SnGeSi₂O₈ [P4̄], neutral Ge-on-Si antisite (Ge(Si)), 24-atom supercell, referenced to the pure elements by SevenNet-l3i5+D3(BJ) (machine-learned potential) → defect formation energy 3.46 eV
yttrium zirconium arsenide YZrAs [I4/mmm] by HISS → calculated band-gap energy 0.00 eV
BiSb₃SeTe₅, 2D form by PBEsol+D3 → calculated width of the largest electronic gap close to EF 0.682 eV, calculated HOMO-LUMO energy gap ΔEHL 0.682 eV
intermetallic ScTiPd₆ [P4/mmm], Au-for-Pd substitution (Au(Pd)) (next to 8 Pd and 4 Ti), sublattice concentration 1/24 by r2SCAN (remark: doubtful) → DOS within ~0.4 eV of EF 0.421 states/eV per atom
CrPSe₄ [P1̄] by r2SCAN → largest single-site spin moment (m_max) 3.064 μ_B
intermetallic Ti₆Co₅Cu [Immm], (001) surface plane, film thickness 6.3 Å by r2SCAN (remark: doubtful) → net magnetization 0.01 μB/atom
cesium thallium manganese chloride Cs₂TlMnCl₆ [Fm3̄m] by r2SCAN → cell volume per atom 30.6 Å^3/atom
intermetallic CaAuIn [Pnma], (100) surface plane, film thickness 7.3 Å by v2-sregTM → work function Φ 2.88 eV
intermetallic CoNi₃ [R3̄m], (112̄0) surface plane, film thickness 4.9 Å by r2SCAN → net magnetization 1.08 μB/atom
intermetallic LaScTiIr₂ [I4̄m2], (100) surface plane, film thickness 4.3 Å by PBEsol → work function Φ 3.14 eV
PbSn₃Te₃Se [Amm2] by PET-OMAD-S (machine-learned potential) → cell volume per atom 30.4 Å^3/atom
intermetallic Au₂Ag [I4₁/amd], neutral Ag-on-Au antisite (Ag(Au)) (next to 4 Ag and 8 Au), in the gold-rich limit, using a cell of 24 atoms by N12 (remark: doubtful: it includes the strain energy of another functional's geometry) → defect formation energy 0.08 eV
Hf₄Zr₃C₃N₄ [Cm], P-for-C substitution (P(C)) (site 2 of 3), sublattice concentration 1/9 by SOGGA11 → DOS within ~0.4 eV of EF 0.255 states/eV per atom
scandium indium aluminum nitride Sc₃In₂AlN₆ [Pmm2], neutral Al-on-In antisite (Al(In)) (site 2 of 2), 48-atom supercell by HSE06 → calculated width of the largest electronic gap close to EF 2.470 eV, calculated HOMO-LUMO energy gap ΔEHL 2.470 eV
palladium aluminum germanide Pd₇AlGe₂ [I4/mmm], (100) surface plane, film thickness 4.0 Å by r2SCAN → average nearest-neighbor distance 2.494 Å, film thickness measured between the outermost atomic centers 3.179 Å, shortest interatomic distance d_min 2.435 Å
Ge2MnSe4 [R-3m], Ti substituting for Mn, 1 in 4 by HISS → net magnetic moment of the simulation cell (spin only) 11.64 μ_B, largest single-site spin moment (m_max) 4.358 μ_B
strontium indium nitride Sr₄In₂N [I4₁/amd] by PBEsol → DOS within ~0.4 eV of EF 0.474 states/eV per atom
CuGeP₂, (110)-cut slab, around 8 Å in thickness, indices relative to the ordered structure's axes by SOGGA → work function Φ 4.95 eV
intermetallic CeZn₂Al₂ [I4/mmm] by r2SCAN → DOS within ~0.2 eV of EF 0.440 states/eV per atom, spin polarisation of the electronic states near the Fermi level 34.06 %, largest single-site spin moment (m_max) 0.945 μ_B
intermetallic TaPt₂ [Cmcm], (001) surface plane, film thickness 11.8 Å by r²SCAN+rVV10 → work function Φ 5.05 eV
indium scandium oxide In₃ScO₆ [R3̄] by HSE06 → calculated band-gap energy 3.47 eV
intermetallic W₆Ag [R3̄], (101̄0) surface plane, film thickness 3.4 Å by HISS → DOS within ~0.2 eV of EF 0.673 states/eV per atom
CuAlSSe [Cc] by LDA → harmonic mean of the directional hole effective masses 0.477 m₀
Mn₂VPO₇ [Cm] by RS-DDH → calculated width of the largest electronic gap close to EF 3.237 eV, calculated HOMO-LUMO energy gap ΔEHL 3.237 eV, largest single-site spin moment (m_max) 4.579 μ_B